formula & space group & case & functional & remark & Huang Rhys factor (charge -4, from the geometry of charge -3) \\
\hline
β-Si3N4 & P63/m & N on Si's site, net spin 0 μB at charge -3 and 1 μB at charge -4, in a metastable form at charge -3 & DD-r2SCAN & a lower electronic state was found; one charge is never the lowest (negative U); the same atoms are lower as another defect; an unsure charge correction; one vibration describes it poorly; from an extrapolated curve; such values missed their lab check & 70 \\